{"formula": "gas-phase reaction AlCl(NH2)2 → Al(NH2)2 + Cl", "xc": "a collision-limit estimate on CCSD(T)//PBE0-D3(BJ)", "remark": "not checked against measurements", "log10(k∞,max/s⁻¹) at 200 °C": -38.8, "log10(k∞,max/s⁻¹) at 300 °C": -29.1, "log10(k∞,max/s⁻¹) at 400 °C": -22.3}
{"formula": "gas-phase reaction Mn(CF3)(CO)5 → Mn(CF3)(CO)4 + CO", "xc": "a collision-limit estimate on r2SCAN-D4//PBE0-D3(BJ)", "remark": "not checked against measurements", "log10(k∞,max/s⁻¹) at 200 °C": -0.3, "log10(k∞,max/s⁻¹) at 300 °C": 2.8, "log10(k∞,max/s⁻¹) at 400 °C": 4.9}
{"formula": "gas-phase reaction GeCl3(OH) → GeCl2(OH) + Cl", "xc": "a collision-limit estimate on ωB97M-V//PBE0-D3(BJ)", "remark": "not checked against measurements", "log10(k∞,max/s⁻¹) at 200 °C": -24.2, "log10(k∞,max/s⁻¹) at 300 °C": -16.9, "log10(k∞,max/s⁻¹) at 400 °C": -11.8}
{"formula": "gas-phase reaction AlMe2Cl(py) → AlMe2Cl + pyridine", "case": "py: pyridine", "xc": "a collision-limit estimate on PBE0-D3(BJ)", "remark": "not checked against measurements", "log10(k∞,max/s⁻¹) at 200 °C": 4.7, "log10(k∞,max/s⁻¹) at 300 °C": 7.1, "log10(k∞,max/s⁻¹) at 400 °C": 8.8}
{"formula": "gas-phase reaction YCp2(NHtBu) → YCp2 + NHtBu", "xc": "a collision-limit estimate on CCSD(T)//PBE0-D3(BJ)", "remark": "not checked against measurements; the program warned about an electronic state", "log10(k∞,max/s⁻¹) at 200 °C": -23.2, "log10(k∞,max/s⁻¹) at 300 °C": -15.6, "log10(k∞,max/s⁻¹) at 400 °C": -10.2}
{"formula": "gas-phase reaction Rh(hfac)(C2H4)2 → Rh(C2H4)2 + hfac", "case": "hfac: hexafluoroacetylacetonato", "xc": "a collision-limit estimate on ωB97M-V//PBE0-D3(BJ)", "remark": "not checked against measurements; unsure, as CCSD(T) disagrees", "log10(k∞,max/s⁻¹) at 200 °C": -21.1, "log10(k∞,max/s⁻¹) at 300 °C": -13.6, "log10(k∞,max/s⁻¹) at 400 °C": -8.4}
{"formula": "gas-phase reaction CrO2F2 → CrO2F + F", "xc": "a collision-limit estimate on ωB97M-V//PBE0-D3(BJ)", "remark": "not checked against measurements", "log10(k∞,max/s⁻¹) at 200 °C": -25.4, "log10(k∞,max/s⁻¹) at 300 °C": -17.8, "log10(k∞,max/s⁻¹) at 400 °C": -12.5}
{"formula": "the gas-phase reaction TaCl4(OSiH3) → TaCl3(OSiH3) + Cl", "xc": "a collision-limit estimate on r2SCAN-D4//PBE0-D3(BJ)", "remark": "not checked against measurements", "log10(k∞,max/s⁻¹) at 200 °C": -25.1, "log10(k∞,max/s⁻¹) at 300 °C": -17.7, "log10(k∞,max/s⁻¹) at 400 °C": -12.5}
{"formula": "gas-phase reaction [ZnMeF]2 → 2 ZnMeF", "xc": "a collision-limit estimate on CCSD(T)//PBE0-D3(BJ)", "remark": "not checked against measurements", "log10(k∞,max/s⁻¹) at 200 °C": 2.6, "log10(k∞,max/s⁻¹) at 300 °C": 5.0, "log10(k∞,max/s⁻¹) at 400 °C": 6.7}
{"formula": "gas-phase reaction ZrCp2I2 → ZrCp2I + I", "xc": "a collision-limit estimate on ωB97M-V//PBE0-D3(BJ)", "remark": "not checked against measurements", "log10(k∞,max/s⁻¹) at 200 °C": -12.7, "log10(k∞,max/s⁻¹) at 300 °C": -7.6, "log10(k∞,max/s⁻¹) at 400 °C": -3.9}
{"formula": "the gas-phase reaction ZrCp(NEt2)3 → ZrCp(NEt2)2 + NEt2", "xc": "a collision-limit estimate on PBE0-D3(BJ)", "remark": "not checked against measurements", "log10(k∞,max/s⁻¹) at 200 °C": -14.1, "log10(k∞,max/s⁻¹) at 300 °C": -8.0, "log10(k∞,max/s⁻¹) at 400 °C": -3.7}
{"formula": "the gas-phase reaction SiF3(NMe2) → SiF2(NMe2) + F", "xc": "a collision-limit estimate on CCSD(T)//PBE0-D3(BJ)", "remark": "not checked against measurements", "log10(k∞,max/s⁻¹) at 200 °C": -57.7, "log10(k∞,max/s⁻¹) at 300 °C": -44.6, "log10(k∞,max/s⁻¹) at 400 °C": -35.3}
{"formula": "gas-phase reaction AlCl(OiPr)2 → Al(OiPr)2 + Cl", "xc": "a collision-limit estimate on r2SCAN-D4//PBE0-D3(BJ)", "remark": "not checked against measurements", "log10(k∞,max/s⁻¹) at 200 °C": -36.7, "log10(k∞,max/s⁻¹) at 300 °C": -27.2, "log10(k∞,max/s⁻¹) at 400 °C": -20.6}
{"formula": "the gas-phase reaction [Sn(OH)4]2 → 2 Sn(OH)4", "xc": "a collision-limit estimate on ωB97M-V//PBE0-D3(BJ)", "remark": "not checked against measurements", "log10(k∞,max/s⁻¹) at 200 °C": 6.5, "log10(k∞,max/s⁻¹) at 300 °C": 8.9, "log10(k∞,max/s⁻¹) at 400 °C": 10.6}
{"formula": "gas-phase reaction Nb(NtBu)(NEtMe)3 → Nb(NtBu)(NEtMe)2 + NEtMe", "xc": "a collision-limit estimate on ωB97M-V//PBE0-D3(BJ)", "remark": "not checked against measurements", "log10(k∞,max/s⁻¹) at 200 °C": -17.5, "log10(k∞,max/s⁻¹) at 300 °C": -10.8, "log10(k∞,max/s⁻¹) at 400 °C": -6.1}
{"formula": "gas-phase reaction ZrEtCl3 → ZrCl3 + Et", "xc": "a collision-limit estimate on PBE0-D3(BJ)", "remark": "not checked against measurements", "log10(k∞,max/s⁻¹) at 200 °C": -10.6, "log10(k∞,max/s⁻¹) at 300 °C": -5.5, "log10(k∞,max/s⁻¹) at 400 °C": -1.9}
{"formula": "gas-phase reaction HfCpEt3 → HfCpEt2 + Et", "xc": "a collision-limit estimate on CCSD(T)//PBE0-D3(BJ)", "remark": "not checked against measurements", "log10(k∞,max/s⁻¹) at 200 °C": -14.0, "log10(k∞,max/s⁻¹) at 300 °C": -8.1, "log10(k∞,max/s⁻¹) at 400 °C": -4.0}
{"formula": "gas-phase reaction Ir(C5Me5)(cod) → Ir(cod) + C5Me5", "case": "cod: 1,5-cyclooctadiene", "xc": "a collision-limit estimate on ωB97M-V//PBE0-D3(BJ)", "remark": "not checked against measurements", "log10(k∞,max/s⁻¹) at 200 °C": -31.7, "log10(k∞,max/s⁻¹) at 300 °C": -22.4, "log10(k∞,max/s⁻¹) at 400 °C": -15.8}
{"formula": "gas-phase reaction AlH2F → AlHF + H", "xc": "a collision-limit estimate on ωB97M(2)//PBE0-D3(BJ)", "remark": "not checked against measurements", "log10(k∞,max/s⁻¹) at 200 °C": -22.2, "log10(k∞,max/s⁻¹) at 300 °C": -15.4, "log10(k∞,max/s⁻¹) at 400 °C": -10.6}
{"formula": "gas-phase reaction SiH3 → SiH2 + H", "xc": "a collision-limit estimate on r2SCAN-D4//PBE0-D3(BJ)", "remark": "not checked against measurements", "log10(k∞,max/s⁻¹) at 200 °C": -18.9, "log10(k∞,max/s⁻¹) at 300 °C": -12.8, "log10(k∞,max/s⁻¹) at 400 °C": -8.5}
{"formula": "gas-phase reaction MnI2 → MnI + I", "xc": "a collision-limit estimate on ωB97M-V//PBE0-D3(BJ)", "remark": "not checked against measurements", "log10(k∞,max/s⁻¹) at 200 °C": -17.9, "log10(k∞,max/s⁻¹) at 300 °C": -11.9, "log10(k∞,max/s⁻¹) at 400 °C": -7.6}
{"formula": "gas-phase reaction SbEtCl2 → SbCl2 + Et", "xc": "a collision-limit estimate on CCSD(T)//PBE0-D3(BJ)", "remark": "not checked against measurements", "log10(k∞,max/s⁻¹) at 200 °C": -6.7, "log10(k∞,max/s⁻¹) at 300 °C": -2.1, "log10(k∞,max/s⁻¹) at 400 °C": 1.1}
{"formula": "gas-phase reaction SnF4(py) → SnF4 + pyridine", "case": "py: pyridine", "xc": "a collision-limit estimate on r2SCAN-D4//PBE0-D3(BJ)", "remark": "not checked against measurements", "log10(k∞,max/s⁻¹) at 200 °C": 3.6, "log10(k∞,max/s⁻¹) at 300 °C": 6.1, "log10(k∞,max/s⁻¹) at 400 °C": 7.8}
{"formula": "the gas-phase reaction SbMe2(vinyl) → SbMe2 + vinyl", "xc": "a collision-limit estimate on ωB97M-V//PBE0-D3(BJ)", "remark": "not checked against measurements", "log10(k∞,max/s⁻¹) at 200 °C": -12.0, "log10(k∞,max/s⁻¹) at 300 °C": -6.6, "log10(k∞,max/s⁻¹) at 400 °C": -2.8}